Formula & Space group & System & Method & Remark & Result \\
\hline
bridged organosilica glass (SiCOH) with 25% CH$_2$ and 75% O bridges (simulated as Si$_{32}$C$_{16}$O$_{48}$H$_{32}$) & - & one H2 molecule, most favorable site in one cell, center to nearest glass atom 2.84 Å before insertion, shortest contact after insertion 2.79 Å for H–H, no thermal motion & r2SCAN+rVV10 & the glass is a bond-switching model & QTAIM charge of the molecule 0.00 e; guest molecule bond length 0.746 angstrom; maximum host-atom displacement 0.06 angstrom; distortion energy of the glass matrix 0.00 eV \\
diamond cubic Si & Fd$\bar{3}$m, cubic & zinc-fluorine pair (Zn$_{\mathrm{Si}}$–F$_{\mathrm{i}}$), charge 0, spin 1/2, about Cs symmetry, nucleus: F with 1 Si at 1.65 Å and 1 Zn at 2.07 Å, part of the defect, 2.89 Å from the atom with the most spin & r2SCAN on HSE06 geometries & in a test radical the isotropic part was over 25% off the all-electron value & a$_{iso}$(¹⁹F) 61.2 MHz; ¹⁹F axial hyperfine parameter (A∥ − a$_{iso}$)/2 11.2 MHz \\
interstitial C near the interface of SiO2 on 4H-SiC(1-100) & - & 0.9 Å into the 4H-SiC from interface 1, bonded to 3 C at charge +2, bonded to 3 C + 1 Si at charge -4 & r2SCAN meta-GGA & one site in one model; a metastable level in HSE06; includes a wider rearrangement of the stack; the defect moves or rebonds away from this site; the same calculation in HSE06 missed its lab check & position of the 0/-1 charge transition level relative to the valence-band maximum of 4H-SiC 2.50 eV \\
HCOOH(ad) → COOH(ad) + H(ad) on EtCp/Ru(0001) (EtCp precoverage 1.9 × 10¹⁴ cm⁻²) & - & periodic surface cell of 1.59 square nanometres & rev-vdW-DF2 & this method missed its lab check on clean surfaces' barriers; the clean surface's cell may differ in width & ΔΔE_TS (covered − clean, each vs. gas phase) 0.19 eV \\
cassiterite (O$_2$Sn) & - & vacancy-hydrogen pair (Va$_{\mathrm{Sn}}$–H$_{\mathrm{i}}$), charge state -3 & r2SCAN meta-GGA & such values missed their lab check & initial-state O 1s core-level shift ΔE$_B$ with respect to the perfect crystal for the atom at 1.5 Å from the defect centre -0.55 eV; initial-state ΔE$_B$(O 1s), defective minus perfect crystal, for a single atom 2.2 Å from the defect centre (lower signed value of 2 site types there) -2.41 eV; initial-state ΔE$_B$(O 1s) w.r.t. perfect crystal (avg. of 2 atoms at r = 2.2 Å from defect center, higher-valued of 2 site types at this r) -2.26 eV; initial-state O 1s core-level shift ΔE$_B$ with respect to the perfect crystal for the atom at 2.3 Å from the defect centre -2.53 eV; initial-state O 1s core-level shift ΔE$_B$ with respect to the perfect crystal for the atom at 2.8 Å from the defect centre -2.67 eV; O 1s ΔBE (initial state, defective minus perfect crystal, 2-atom average at 3.3 Å from the defect center) -0.90 eV \\
free-standing (0001)-cut membrane of corundum-structured Al$_2$O$_3$ (R$\bar{3}$c) comprising 8 cationic layers & - & indexed to lattice parameters 4.8, 4.8 and 13.0 Å, peroxo groups on both faces, from 1 added O per 20 Å² cell on each & r2SCAN+rVV10 & not checked against measurements; the k-mesh can miss a band edge & VBM depth below the mean vacuum level of the two faces 7.14 eV; electron affinity χ (two-surface average) 2.85 eV; theoretical bandgap energy (counting any surface states) 4.29 eV \\
adsorbate-free Mo(110) & - & surface Mo atom (bonded to 10 Mo, and to S of the adsorbate; level with the adsorbate-free surface's top heavy atom; one of 3 alike) beside reacted HexSH (split into C6H13S (on Mo) and H (on Mo)), at a coverage of 0.89/nm² & r2SCAN on r2SCAN+rVV10 geometries & other products may be lower & initial-state Bader charge of Mo (no core hole) 0.11 e; QTAIM charge of Mo in the presence of the core hole, including the hole's charge -0.33 e; initial-state Mo 3d5/2 CLS range over like atoms (max − min) 0.18 eV \\
O vacancy with two H inside, in amorphous InZnO (cation ratio In:Zn = 1:1) & - & averaged over sites & DD-PBE0 & a learned potential made the glass; not checked against measurements & minimum single-hop migration barrier of H among metal sites, q = 0 0.66 eV \\
a-SiO$_2$ with CH$_3$ bonded to surface Si at 4.1 groups/nm² & - & C atom (in CHF2; bonded to H and 2 F, and to C of the surface) of reacted CF2 (turned into CHF2 (with H from the slab, on C)), at a coverage of 0.69/nm² & PBEsol ΔSCF on r2SCAN+rVV10 geometries & not checked against measurements; one small patch, and a learned potential made the glass; other products may be lower & C 1s binding energy shift relative to C bonded to 2 F in gas-phase CF$_2$ -3.68 eV \\
bare TiN(100) & - & bis(cyclopentadienyl)ruthenium adsorbed on a full inhibitor layer of aniline (bound by aniline → C6H6N* + ½ H2; 4.5 per nm²), 1.78 nm² cell & optB88-vdW//r2SCAN+rVV10 & not checked against measurements; its electronic state is in doubt & molecular ΔE$_{ads}$ (negative for binding) -0.66 eV \\
polar orthorhombic (Pca21) HfO2 with Gd on 6.25% of the cation sites and compensating vacancies on 1.56% of the O sites & - & (111) film at -2% biaxial strain, one quasi-random Hf30Gd2O63 cell & DFT (PBEsol) & not checked against measurements & mean static relative permittivity at constant strain 21.6; static dielectric constant normal to the film at fixed strain 22.7; one third of the trace of the optical dielectric tensor 5.10; static relative permittivity ε$_r$ along the long axis a at constant strain 19.1; ε$_{22}$(0), electronic plus ionic, at fixed strain 23.1; static k value along the polar c axis at fixed strain 22.6 \\
freestanding Hf$_{0.5}$Zr$_{0.5}$O$_2$ membrane with (011) faces and 6 cation layers, derived from the polar oIII polymorph (Pca2_1) & - & spontaneous polarization along c, Hf/Zr/Hf/Zr plane sequence, bare slab & one-shot HSE06 on r2SCAN+rVV10 orbitals and geometries & not checked against measurements; it may have no barrier to the lower form; only metastable; the k-mesh can miss a band edge & electron affinity χ of the positively poled surface, referenced to the bulk conduction band minimum 1.50 eV; EA (bulk band edge, negative polar face) 2.19 eV \\
bare amorphous InGaZnO4 & - & F atom (bonded to C; F-C 1.33 Å; one of 3 alike) of intact adsorbed hexafluoroacetylacetone (enol), coverage 0.86 per nm² & r2SCAN+rVV10 & one small patch, and a learned potential made the glass; at best metastable, as a reacted form is lower; a bond of the surface opens & height relative to the topmost heavy atom of the surface before adsorption 2.3 angstrom \\
hydroxylated monoclinic ZrO$_2$($\bar{1}$11) with 4.5 bridging OH/nm² & - & reaction O-H* + O-HfCl3* → (O)2HfCl2* + HCl (later ligand exchange; following O-H* + HfCl4 → O-HfCl3* + HCl; the grafted Hf is bonded to two O and one OH of the surface), 1.33 nm² simulation cell & r2SCAN+rVV10 & the saddle may be that of another motion & Bader charge on the reacting O atom in the transition state -1.34 e; Bader charge on the reacting H atom in the transition state 0.36 e; Bader charge on the reacting Hf atom in the transition state 2.52 e; Bader charge on the reacting Cl atom in the transition state -0.33 e \\
the aqueous equilibrium [Si(C2H4NO2)(OH)4]⁻ + H2O ⇌ [Si(C2H4NO2)(OH)5]²⁻ + H⁺ & - & ligand, in any protonation state: glycinate & PBE0-D3(BJ)/SMD//B3LYP-D4 with 12 explicit outer waters & the same calculation in ωB97M-V/SMD missed its lab check; the method's mean absolute error on like measurements is 2.2 log units & pK_a at 25 °C 14.1 \\
In-doped wurtzite GaN with In on 33.3% of cation sites & - & cell relaxed to zero stress, single Ga$_{32}$In$_{16}$N$_{48}$ SQS, lowest-energy polarization inversion path found with no imposed uniformity, 48 f.u. & HSE06 on r2SCAN+rVV10 geometries & not checked against measurements & ferroelectric switching barrier 104.0 meV per formula unit \\
wurtzite GaN & P6$_3$mc, hexagonal & sulfur-hydrogen pair (S$_{\mathrm{N}}$–H$_{\mathrm{i}}$), charge 0, atom: Ga with 1 H at 1.61 Å, 3 N at 1.95 to 1.96 Å and 1 S at 2.35 Å, 1.6 Å from the defect & r2SCAN ΔSCF & such values missed their lab check, which had only other elements & ΔBE(Ga 2p) vs. defect-free bulk -0.39 eV; initial-state contribution to the Ga 2p core-level shift relative to the perfect crystal -0.21 eV; final-state contribution to the Ga 2p core-level shift relative to the perfect crystal -0.18 eV \\
Ga-doped wurtzite Al$_{0.67}$Sc$_{0.33}$N with Ga on 16.7% of cation sites & - & (0001) film, in-plane biaxial strain -2%, a single quasi-random Al$_{24}$Sc$_{16}$Ga$_8$N$_{48}$ configuration & r2SCAN+rVV10 & - & unit-cell volume per cation site 22.96 Å3; lattice parameter ratio c/a 1.611; mean wurtzite u value 0.3824; average biaxial film stress σ$_f$ (compressive negative) -6.4 GPa \\
monoclinic HfO$_2$ & - & titanium-vacancy pair (Ti$_{\mathrm{Hf}}$–Va$_{\mathrm{O}}$), charge -2, spin 1, on the O site with 4 Hf at a mean 2.20 Å, about C1 symmetry, nucleus: Ti with 6 O at 2.13 to 2.29 Å, part of the defect and with the most spin & PBEsol on HSE06 geometries & not checked against measurements; the sign means little, as η is near 1 & C$_Q$(⁴⁷Ti) 15.5 MHz \\
beta-N$_4$Si$_3$ & - & cadmium at the silicon position, spin state with total moment 2 μB for defect charge 0 and 1 μB for defect charge -1 & HSE06 hybrid DFT & the spin is unsure; such values missed their lab check & effective phonon frequency ħΩ for charge state 0 in the 0/-1 configuration coordinate diagram 41 meV; reorganisation energy λ for q = -1, starting at the q = 0 equilibrium geometry 0.73 eV; S (q = -1, from the q = 0 geometry) 12; effective phonon frequency ħΩ for charge state -1 in the 0/-1 configuration coordinate diagram 49 meV; PL FWHM (0 K, electron capture, initial charge 0) 0.55 eV \\
vicinal 4H-SiC(000$\bar{1}$) surface with bilayer steps and H termination & - & reaction AlCH3(g) + H* → AlH(CH3)* (insertion in a surface bond) at a surface Si atom at a step's edge, 2.62 nm² simulation cell & r2SCAN+rVV10 & not checked against measurements & energy barrier measured from the adsorbed state 1.15 eV; apparent barrier referenced to separated reactants 0.66 eV; ΔE‡_rev 1.95 eV \\
gas-phase dissociation SnEt → Sn + C2H5 & - & - & B2GP-PLYP-D3(BJ)//ωB97X-D3(BJ) & not checked against measurements; an atom's spin-orbit lowering may be too small & energy required to break the bond at T = 0 K 2.03 eV \\
2H-MoS2 (P63/mmc) with As on 2.08% of the S sites (7.7×10²⁰ cm⁻³) & - & bulk layered crystal, periodic array of neutral dopants, at the undoped r2SCAN+rVV10 lattice, no spin-orbit coupling & TASK on r2SCAN+rVV10 geometries & the same calculation in HSE06 missed its lab check & hole effective mass from the plasma frequency 0.851 m_e; bare plasma frequency ω$_p$ 1.12 eV \\
H⁺ fragment ion production via e⁻ + GeHI$_3$ → GeI$_3$ + H⁺ + 2e⁻ in the gas phase & - & - & PBE0-D3(BJ)//ωB97X-D3(BJ) & not checked against measurements & reaction threshold energy from thermochemistry at 0 K 16.44 eV \\
Al occupying one In site near the interface between (001)-oriented bixbyite In$_2$O$_3$ and an amorphous Al$_2$O$_3$ overlayer & - & in bixbyite In$_2$O$_3$, 6.6 Å from interface 1 & TASK & one site in one model; a metastable level in HSE06; the same calculation in HSE06 missed its lab check & ε(+2/+1) above E$_V$ of bixbyite In$_2$O$_3$ 0.16 eV \\
P21/c monoclinic phase of HfO$_2$ with Yb dopants at 12.5% of cation sites and charge-neutralizing O vacancies at 3.12% of sites & - & stress-free, Hf$_{28}$Yb$_4$O$_{62}$ SQS supercell, one configuration & r2SCAN+rVV10 & - & effective coordination number around Yb 6.5; average bond length of Yb 2.229 angstrom; effective coordination number around Hf 6.5; average bond length of Hf 2.119 angstrom; effective coordination number around O 3.4; average bond length of O 2.130 angstrom \\
initially bare diamond(100), with symmetric dimers (2×1), after adsorbing 1.0 O per nm² & - & removal of one surface atom as C(g), 1.01 nm² cell & r2SCAN+rVV10 & not checked against measurements; an upper bound; its electronic state is in doubt; r2SCAN+rVV10's magnetism here may be an artefact & removal energy at the easiest site found, with any ligands taken from the surface 7.14 eV \\
second transition state in the aqueous cleavage of the Si-H bond of SiH2F-H by OH⁻ & - & 3 further explicit waters, etchant at 1 mol/L, associative path; at this point: Si-H breaks and 2 H transfers & B3LYP-D4/C-PCM & - & d(Si–H) for the bond to the leaving group 1.960 angstrom; magnitude of the imaginary vibrational frequency 920 cm^-1 \\
isolated neutral Br–Hf diatomic system & - & lowest electronic state found, unrestricted calculation & scalar-relativistic r2SCAN & - & ⟨S**2⟩ at r = 1.4 Å 0.76; ⟨S**2⟩ at r = 1.5 Å 0.76; ⟨S**2⟩ at r = 1.6 Å 0.76; ⟨S**2⟩ at r = 1.8 Å 0.78; ⟨S**2⟩ at r = 2 Å 0.82; ⟨S**2⟩ at r = 2.2 Å 0.88 \\
isolated neutral Ca–Se diatomic system & - & lowest-lying electronic state obtained & scalar-relativistic r2SCAN & - & energy separation of the two lowest-lying electronic configurations found at an internuclear distance of 0.45 Å 0.04 eV; energy separation of the two lowest-lying electronic configurations found at an internuclear distance of 0.5 Å 0.03 eV; energy separation of the two lowest-lying electronic configurations found at an internuclear distance of 0.6 Å 0.03 eV; energy separation of the two lowest-lying electronic configurations found at an internuclear distance of 0.7 Å 0.30 eV; energy separation of the two lowest-lying electronic configurations found at an internuclear distance of 0.8 Å 0.87 eV; energy separation of the two lowest-lying electronic configurations found at an internuclear distance of 0.9 Å 0.73 eV \\
gaseous SnMe2(OH) & - & name: hydroxodimethyltin & ωB97M-V//ωB97X-D3(BJ) & - & energy change of the cation on relaxation from the neutral geometry -1.01 eV; energy of the relaxed anion relative to the anion at the neutral geometry -0.61 eV \\
single N atom adsorbed on Pt(111) & - & - & DFT (PBEsol) & the same calculation in r2SCAN+rVV10 missed its lab check on barriers & ΔE$_{hop}$, easy direction 0.855 eV \\